First-principles data

Formula; Symmetry; Case; Method; Result
Co₂AlSn₂; P3̄m1; -1% (101̄0) biaxial strain; DFT-PBEsol; V/N 16 Å3/atom
ZrFeSi; P4/nmm; cell parameters taken from LuFeSi; optB88-vdW; theoretical energy gap 0.0 eV
Y₃InS₆; Cmc2₁; -; PET-MAD-S 1.6 (machine-learned potential); V/N 24 Å3/atom
CrGaBr₂F; P4/mmm; FM state; PBEsol+SOC; net magnetic moment μ 0.8 Bohr magnetons per atom